- c-silicon, Zn_{Si}-Cu_{i} complex, charge +1, spin 1, about C3v symmetry, nucleus: Si with 4 Si at 2.35 to 2.38 Å and 1 Cu at 2.55 Å, 2.35 Å from the atom with the most spin, mean of 3 alike: HSE (remark: the ground state is unsure; probably depends on the cell's size) net spin on the atom (in its Voronoi cell) 0.010 electrons, net s spin on the atom (in its PAW sphere) -0.001 electrons, net p spin on the atom (in its PAW sphere) 0.001 electrons, net d spin on the atom (in its PAW sphere) 0.004 electrons